Q: What does DFT-r2SCAN give for a (0 1 1̄)-oriented surface of In₅Al₇S₁₈ (No. 1)?
A: The surface energy γ is 0.50 J/m².